DFT (r2SCAN) gives N3 O1 Ti5 (R$\bar{3}$m) a formation enthalpy of -1.90 eV per atom.

DFT (r2SCAN) predicts that Cs2 Cu8 Na10 Pt14 Zn1 (C2/m) has a formation enthalpy of -0.27 eV per atom.

DFT (r2SCAN) gives Ca1 In1 Na1 O4 Sr1 (P2/c) a formation enthalpy of -2.47 eV per atom.

DFT (r2SCAN) gives O6 Si1 Sr2 Ti1 (Fm$\bar{3}$m) a formation enthalpy of -3.28 eV per atom.